LDA+SOC run on Mn-Co-Zn compound MnCo₂Zn₄ [R3̄m] finished: mean density of states in a window of roughly ±0.2 eV centred on E_F = 0.482 states/eV per atom, highest spin moment of any atom = 2.930 μ_B, maximum on-site orbital magnetic moment (absolute value) = 0.022 μ_B
DFT (r2SCAN) run on HfZrMoPt [P4mm] finished: mean density of states in a window of roughly ±0.2 eV centred on E_F = 0.659 states/eV per atom, Fermi velocity averaged over the Fermi surface = 4.099 10⁵ m/s, isotropically averaged Drude plasma energy = 4.747 eV, free-carrier plasma energy in the ab plane = 4.966 eV, intraband plasma frequency ω_p (E ∥ c) = 4.277 eV, direction-averaged resistivity scaling figure of merit (ρ_0λ) = 12.25 10⁻¹⁶ Ω m²
DFT-PBEsol run on Mg-Zr compound MgZr₃ [Pmmn] finished: mean density of states in a window of roughly ±0.2 eV centred on E_F = 0.934 states/eV per atom, modulus of rigidity (Hill average) = 45.70 GPa, Young's modulus (Voigt–Reuss–Hill average) = 116.2 GPa, ν (Hill average) = 0.271, polycrystalline longitudinal sound velocity = 5.069 km/s, transverse wave speed c_T in a polycrystalline solid = 2.840 km/s
DFT (r2SCAN) run on Au-In-Sn compound Au₂In₃Sn [R3m] finished: mean density of states in a window of roughly ±0.2 eV centred on E_F = 0.345 states/eV per atom, isotropically averaged Drude plasma energy = 6.620 eV, free-carrier plasma energy in the ab plane = 6.584 eV, intraband plasma frequency ω_p (E ∥ c) = 6.691 eV, direction-averaged resistivity scaling figure of merit (ρ_0λ) = 12.74 10⁻¹⁶ Ω m², resistivity–mean free path product in the basal plane = 12.85 10⁻¹⁶ Ω m²